Simulation summary

Compound  Symmetry  Method  Remark  Result  lab value
AuBa<sub>2</sub>In<sub>7</sub>  P-4m2, No. 115  DFT-r2SCAN  -  DOS at E<sub>F</sub> with SOC 0.35 per eV per atom  -
B<sub>2</sub>O<sub>10</sub>Pb<sub>4</sub>S  P2<sub>1</sub>/c, No. 14  DFT-r2SCAN  -  computed bandgap 3.5 eV  band gap = 4.03 eV (monoclinic)
La<sub>4</sub>PRhTe<sub>2</sub>  P2/m, No. 10  r2SCAN+rVV10  -  V/N 30 Å³ per atom  -
Zr3CN2  Immm  DFT-r2SCAN  -  C44 156 GPa; C55 197 GPa; C66 159 GPa  -
C<sub>3</sub>Ga<sub>3</sub>Nb<sub>2</sub>Ti<sub>4</sub>  C2/c, No. 15  DFT-r2SCAN  -  free-carrier plasma frequency 2.70 eV; rms band velocity at the Fermi level 3.15 ×10⁵ m/s; ρλ 24.1 ×10⁻¹⁶ Ω m²; minimum plasma frequency 2.49 eV; largest principal value of ω<sub>p</sub> 2.81 eV; figure of merit ρλ along the optimal transport axis 22.8 ×10⁻¹⁶ Ω m²  -
SrSiTeO₆  P312, #149  DFT-r2SCAN  -  electric field gradient V<sub>zz</sub> at Sr -7.25 ×10²¹ V/m²; quadrupole asymmetry parameter for strontium 0.00; absolute value of the nuclear quadrupole coupling constant of strontium 53.5 MHz; highest Sr NQR frequency 8.92 MHz; electric field gradient V<sub>zz</sub> at Si 0.146 ×10²¹ V/m²; quadrupole asymmetry parameter for silicon 0.00  -
SrAu2ZnSi  I-4m2  DFT-r2SCAN  -  shortest Au–Si distance 2.54 Å; shortest Au–Zn distance 2.54 Å; shortest Sr–Zn distance 3.44 Å  -
Ti3Pd5  P4/mmm  DFT-r2SCAN  -  free-carrier plasma frequency 3.67 eV; rms band velocity at the Fermi level 3.74 ×10⁵ m/s; ρλ 14.4 ×10⁻¹⁶ Ω m²; minimum plasma frequency 2.51 eV; largest principal value of ω<sub>p</sub> 4.13 eV; figure of merit ρλ along the optimal transport axis 11.3 ×10⁻¹⁶ Ω m²  -
AgBaInTe<sub>3</sub>  P2<sub>1</sub>/m, No. 11  r2SCAN+rVV10  -  electric field gradient V<sub>zz</sub> at In -6.81 ×10²¹ V/m²; quadrupole asymmetry parameter for indium 0.54; absolute value of the nuclear quadrupole coupling constant of indium 127 MHz; highest In NQR frequency 20.7 MHz  -
AgCaO<sub>6</sub>Se<sub>2</sub>  C2/c, No. 15  DFT-r2SCAN  -  B/G 2.47; speed of longitudinal sound waves 4.24 km/s; shear-wave speed c<sub>s</sub> 2.18 km/s; mean sound speed 2.44 km/s; Debye temp. 293 K; minimum lattice thermal conductivity 0.78 W/m·K  -
Al<sub>2</sub>Cu<sub>3</sub>Hf<sub>2</sub>Ni  P3m1, No. 156  DFT-r2SCAN  -  shortest Ni–Al distance 2.47 Å; shortest Cu–Al distance 2.49 Å; shortest Hf–Ni distance 2.59 Å; shortest Hf–Cu distance 2.63 Å  -
As<sub>2</sub>CaMgSr  Cmc2<sub>1</sub>, No. 36  r2SCAN+rVV10  -  VB1–VB2 splitting 0.18 eV  -
CaMg<sub>3</sub>N<sub>6</sub>Ta<sub>2</sub>  C2/m, No. 12  DFT-r2SCAN  -  E<sub>form</sub> -1.3 eV atom⁻¹  -
MoTa<sub>2</sub>Ti<sub>2</sub>  C2/m, No. 12  DFT-r2SCAN  -  mean Bader charge on titanium atoms 0.95 e; mean Bader charge on tantalum atoms -0.39 e; mean Bader charge on molybdenum atoms -1.12 e  -
CNiZr<sub>2</sub>  Cmcm, No. 63  DFT-r2SCAN  -  ⟨V<sub>Bader</sub>⟩(Zr) 13.3 Å³; ⟨V<sub>Bader</sub>⟩(Ni) 17.7 Å³; ⟨V<sub>Bader</sub>⟩(C) 15.5 Å³  -
BiC<sub>2</sub>MgZr<sub>4</sub>  P-6m2, No. 187  DFT-r2SCAN  -  Bi 6p PDOS per atom integrated over occupied states 3.4; DOS-weighted average of E − E<sub>F</sub> over occupied Bi 6p states -3.66 eV  -
Ag<sub>2</sub>MgS<sub>4</sub>Ti  I-4, No. 82  DFT-r2SCAN  -  C11 73.9 GPa; C12 54.0 GPa; C13 54.0 GPa; C33 69.6 GPa; C44 15.5 GPa; C66 17.1 GPa  -
Ta4CuB  P4/mcc  DFT-r2SCAN  -  V/N 15 Å³ per atom  -
Ga<sub>2</sub>In<sub>3</sub>Mg<sub>3</sub>  C2/m, No. 12  DFT-r2SCAN  -  In 5s PDOS per atom integrated over occupied states 1.3; DOS-weighted average of E − E<sub>F</sub> over occupied In 5s states -5.32 eV; In 5p PDOS per atom integrated over occupied states 2.5; DOS-weighted average of E − E<sub>F</sub> over occupied In 5p states -3.31 eV; Ga 4s PDOS per atom integrated over occupied states 1.4; DOS-weighted average of E − E<sub>F</sub> over occupied Ga 4s states -5.43 eV  -
Cs<sub>2</sub>PdPo<sub>2</sub>  Immm, No. 71  r2SCAN shifted to the HSE06 gap+SOC  -  refractive index along the a axis at 589 nm 2.90; refractive index along the b axis at 589 nm 2.83; refractive index n<sub>c</sub> at 589 nm 2.34  -
Ag<sub>6</sub>Pd  R-3m, No. 166  DFT-r2SCAN  -  V/N 17 Å³ per atom  -
Br<sub>6</sub>InU  R-3, No. 148  r2SCAN+U  -  absolute value of the nuclear quadrupole coupling constant of bromine 105 MHz; highest Br NQR frequency 53.8 MHz  -
C<sub>12</sub>H<sub>12</sub>Br<sub>3</sub>N<sub>2</sub>Sb  P-1, No. 2  r2SCAN+rVV10  -  shortest H–C distance 1.08 Å; shortest N–C distance 1.34 Å; shortest C–C distance 1.38 Å; shortest N–Sb distance 2.42 Å; shortest Sb–Br distance 2.61 Å; shortest H–Br distance 2.87 Å  -
Sn<sub>2</sub>ZnZr<sub>8</sub>  C2/m, No. 12  DFT-r2SCAN  -  DOS at E<sub>F</sub> with SOC 1.12 per eV per atom  -
AgAs<sub>2</sub>AuRb<sub>4</sub>  C2/m, No. 12  r2SCAN+rVV10  -  mean Bader charge on rubidium atoms 0.73 e; mean Bader charge on silver atoms -0.19 e; mean Bader charge on gold atoms -0.60 e; mean Bader charge on arsenic atoms -1.07 e  -
Li2Ga  Cmcm  DFT-r2SCAN  -  colour parameter L* 71; a* 0.00; colour coordinate b* -1; CIELAB chroma C* 1  -
BaCoF4  Cc  GW (G0W0 from r2SCAN)  -  computed bandgap 5.8 eV  -
GaLaNiPRh  P4/nmm, No. 129  DFT-r2SCAN  -  N_3p(E<sub>F</sub>) of P in states/(eV·P atom) 0.37  -
NiP<sub>2</sub>W  P6<sub>3</sub>/mmc, No. 194  DFT-r2SCAN  -  product of resistivity and electron mean free path along the least favourable axis 21.8 ×10⁻¹⁶ Ω m²  -
AmBa<sub>2</sub>NaO<sub>6</sub>  Fm-3m, No. 225  DFT-r2SCAN  -  conduction-band effective mass 21.00 m_e  -
MnPt<sub>2</sub>Zn  I4/mmm, No. 139  DFT-r2SCAN  metallic, and in good metals electrons carry most of the heat  B/G 2.54; speed of longitudinal sound waves 4.40 km/s; shear-wave speed c<sub>s</sub> 2.24 km/s; mean sound speed 2.51 km/s; Debye temp. 307 K; minimum lattice thermal conductivity 0.83 W/m·K  -
SbSe<sub>2</sub>SiY<sub>4</sub>  P2/m, No. 10  r2SCAN+rVV10  -  interband ε<sub>2</sub> at 3 eV 8.1; interband ε<sub>2</sub> at 5 eV 7.9  -